DFT results

- hexagonal Na2Co(PO4)F [P63/m]: DFT-HSE06 largest sphere-integrated Co moment magnitude 2.62 μ_B
- orthorhombic Mg8In3Ga2 [Cmmm]: DFT-r2SCAN ε_2^inter(0.5 eV) 76, ε_2^inter(0.75 eV) 46, ε_2^inter(1 eV) 31, ε_2^inter(1.25 eV) 36, ε_2^inter(1.5 eV) 35, ε_2^inter(2 eV) 33
- tetragonal LuRu2Si2 [I4/mmm]: DFT-r2SCAN worst-axis resistivity scaling figure of merit ρ_0 × λ 15.5 ×10⁻¹⁶ Ω m²
- monoclinic Ba2HgSbP [P21/m]: DFT-HSE06 computed band gap 0.73 eV